With optB88-vdW//r2SCAN+rVV10, we obtain for HfI4 adsorbed on a full inhibitor layer of ethanol (bound by EtOH → C2H5O* + ½ H2; 4.7 per nm²) on Cu(111) (clean surface) (A = 1.48 nm² per cell) (remark: not checked against measurements) a non-dissociative adsorption energy (negative if bound) of -0.62 eV.
With rev-vdW-DF2//r2SCAN+rVV10, we obtain for tricarbonyl(trimethylenemethane)ruthenium adsorbed on a full inhibitor layer of butylphosphonic acid (bound by BuPO3H2 + OH* → PC4H10O3* + H2O; 3.4 per nm²), less one molecule per cell, on amorphous SiO₂ with 4.1 OH/nm² (A = 1.45 nm² per cell) (remark: not checked against measurements; one patch of a glass that a learned potential made; the slab has a lower form) a non-dissociative adsorption energy (negative if bound) of -0.60 eV.
Calculations on H2O adsorbed on a full inhibitor layer of benzenethiol (bound by PhSH + OH* → C6H5S* + H2O; 4.2 per nm²) on amorphous HfO₂ with 6.7 OH/nm² (A = 1.19 nm² per cell) with HSE06-D3(BJ)//r2SCAN+rVV10 (remark: r2SCAN+rVV10 missed its lab check on layers' densities and losses; one patch of a glass that a learned potential made) yield a non-dissociative adsorption energy (negative if bound) of -0.99 eV.
With r2SCAN+rVV10, we obtain for trichloro(cyclopentadienyl)hafnium adsorbed on a full inhibitor layer of aniline (bound by aniline → C6H6N* + ½ H2; 1.9 per nm²), less one molecule per cell, on Ru(0001) (clean surface) (A = 1.57 nm² per cell) (remark: not checked against measurements) a non-dissociative adsorption energy (negative if bound) of -2.68 eV.
Calculations on tricarbonyl(trimethylenemethane)ruthenium adsorbed on a full inhibitor layer of aniline (bound by aniline → C6H6N* + ½ H2; 2.6 per nm²) on Mo(110) (clean surface) (A = 1.54 nm² per cell) with optB88-vdW//r2SCAN+rVV10 (remark: not checked against measurements) yield a non-dissociative adsorption energy (negative if bound) of -0.60 eV.
With RPBE//r2SCAN+rVV10, we obtain for tetrakis(tert-butoxo)hafnium adsorbed on bare Pt(111) (1.67 nm² cell) (remark: not checked against measurements; its electronic state is in doubt) a non-dissociative adsorption energy (negative if bound) of 2.24 eV.
Calculations on MoCl5 adsorbed on a full inhibitor layer of acetic acid (bound by AcOH + OH* → C2H3O2* + H2O; 3.9 per nm²), less one molecule per cell, on amorphous Ta2O5 with 4.7 OH per nm² (1.27 nm² cell) with r2SCAN+rVV10 (remark: not checked against measurements; one patch of a glass that a learned potential made; the slab has a lower form) yield a non-dissociative adsorption energy (negative if bound) of -1.72 eV.
With r2SCAN+rVV10, we obtain for SiH2I2 adsorbed on a full inhibitor layer of butanethiol (bound by BuSH → C4H9* + S* + ½ H2; 2.7 per nm²) on W(110) (clean surface) (A = 1.48 nm² per cell) (remark: not checked against measurements) a non-dissociative adsorption energy (negative if bound) of -0.59 eV.
Calculations on (cyclopentadienyl)trimethoxohafnium adsorbed on Cu₂O(100) slab with 5.6 bridge-bonded OH per nm² (native Cu oxide model) (A = 1.43 nm² per cell) with HSE06-D3(BJ)//r2SCAN+rVV10 (remark: not checked against measurements) yield a non-dissociative adsorption energy (negative if bound) of -1.32 eV.
Calculations on tetrakis(dimethylamido)hafnium adsorbed on a full inhibitor layer of pyridine (bound by pyridine → C5H4N* + ½ H2; 4.5 per nm²), less one molecule per cell, on bare TiN(100) surface (A = 1.78 nm² per cell) with r2SCAN+rVV10 (remark: not checked against measurements; its electronic state is in doubt) yield a non-dissociative adsorption energy (negative if bound) of -0.71 eV.
With HSE06-D3(BJ)//r2SCAN+rVV10, we obtain for tricarbonyl(trimethylenemethane)ruthenium adsorbed on a full inhibitor layer of pyridine (bound by pyridine + H* → C5H6N*; 1.4 per nm²), less one molecule per cell, on amorphous TiO₂ with 4.1 OH/nm² (A = 1.46 nm² per cell) (remark: not checked against measurements; one patch of a glass that a learned potential made) a non-dissociative adsorption energy (negative if bound) of -0.78 eV.
With rev-vdW-DF2//r2SCAN+rVV10, we obtain for methylsilane adsorbed on H-terminated Si(110) (one H per top-layer Si atom) (A = 1.25 nm² per cell) (remark: not checked against measurements) a non-dissociative adsorption energy (negative if bound) of -0.21 eV.
Calculations on bis(ethylcyclopentadienyl)ruthenium adsorbed on AlN(0001) slab in which three of every four top aluminum atoms carry NH₂ and the fourth carries NH₃ (A = 1.00 nm² per cell) with ωB97M-V//r2SCAN+rVV10 (remark: not checked against measurements; crowded by its periodic images; the polar slab has an unscreened field) yield a non-dissociative adsorption energy (negative if bound) of -0.94 eV.
With HSE06-D3(BJ)//r2SCAN+rVV10, we obtain for bis(ethylcyclopentadienyl)ruthenium adsorbed on a full inhibitor layer of (dimethylamino)trimethylsilane (bound by SiMe3(NMe2) + H* → SiC3H9* + C2H7N; 3.0 per nm²), less one molecule per cell, on hydroxylated monoclinic ZrO2(-111), with 4.5 bridging OH per nm² (1.33 nm² cell) (remark: not checked against measurements) a non-dissociative adsorption energy (negative if bound) of -1.18 eV.
Calculations on (2,4-dimethylpentadienyl)(ethylcyclopentadienyl)ruthenium adsorbed on a full inhibitor layer of butanal (bound by butanal → C4H8O*; 0.9 per nm²) on a-Si₃N₄ with 4.3 NH₂/nm² and 4.3 NH/nm² (A = 1.16 nm² per cell) with HSE06-D3(BJ)//r2SCAN+rVV10 (remark: not checked against measurements; crowded by its periodic images; one patch of a glass that a learned potential made; the slab has a lower form) yield a non-dissociative adsorption energy (negative if bound) of -1.17 eV.
With HSE06-D3(BJ)//r2SCAN+rVV10, we obtain for Mo(CO)6 adsorbed on a full inhibitor layer of 1-octanethiol (bound by OctSH + OH* → C8H17S* + H2O; 4.5 per nm²), less one molecule per cell, on amorphous Al2O3 with 7.2 OH per nm² (1.11 nm² cell) (remark: not checked against measurements; one patch of a glass that a learned potential made; the slab has a lower form) a non-dissociative adsorption energy (negative if bound) of -0.51 eV.